Computed values

RPBE ΔSCF on r2SCAN+rVV10 geometries run on bare TiN(100), surface Ti atom (bonded to 5 N, and to Cl of the adsorbate; level with the adsorbate-free surface's top heavy atom; one of 4 alike) beside the adsorbed product of the step TaCl5 → TaCl4* + Cl*, coverage 0.86 per nm² (remark: its lab check passed, but had no case like this; its calibration, in a metal, may not carry over; the product may have lower forms) finished: Ti 2p3/2 binding energy (referenced to the Fermi level, calibrated to one measured line) = 454.82 eV
PBEsol ΔSCF on r2SCAN+rVV10 geometries run on hydroxylated (001) surface of anatase TiO₂ with 4.7 terminal OH groups per nm², Ti atom (in ClHOTi; bonded to O and Cl, and to 2 O of the surface) of the adsorbed product of the step (O)2TiCl2* + H2O → (O)2TiCl(OH)* + HCl (earlier: TiCl4 binds at O-H and loses Cl as HCl, then the grafted group loses Cl as HCl to another O-H), 0.78 nm⁻² coverage (remark: its lab check passed, but had no case like this; the real surface's full reconstruction is left out; its calibration, in a metal, may not carry over; the product may have lower forms; less sure for a transition metal in a compound) finished: Ti 2p3/2 BE (vs. E_vac of the adsorbate-free surface, one-point calibration to experiment) = 462.64 eV